Simulation summary

With r²SCAN ΔSCF on r²SCAN+rVV10 geometries, we obtain for an F atom (bonded to 2 Al of the surface) of reacted NF3 (split into NO (with O from the slab, with no bond to the surface) and 3 × F (on Al)) on F/a-Al2O3 at 7.2 F atoms nm⁻² (adsorbed at a surface density of 0.90 × 10¹⁴ per cm²) (remark: not checked against measurements; one small patch, and a learned potential made the glass; the surface is metastable, as it has a lower form; other products may be lower) a F 1s core-electron binding energy shift (ΔCEBE) relative to F bound to N in an isolated NF3 molecule of -1.43 eV, a F 1s XPS shift due to initial-state effects, relative to N-bound F in NF3 vapor of -0.39 eV and a final-state component ΔE_final of the F 1s shift from F bonded to N in NF3 gas of -1.04 eV.
Calculations on F on O's site next to Sn on Si's site in alpha-quartz SiO2 (space group P3221) (charge +1, atom: F with 1 Si at 1.61 Å, part of the defect) with r²SCAN ΔSCF (remark: such values missed their lab check, which had only other elements) yield a F 1s BE shift referenced to the fluorine-on-oxygen defect with charge +1 of -2.71 eV, an initial-state term of ΔEB(F 1s) (reference: F on the O site, defect charge +1) of -2.84 eV and a F 1s XPS shift due to final-state effects (referenced to fluorine substituting for oxygen in the +1 charge state) of 0.13 eV.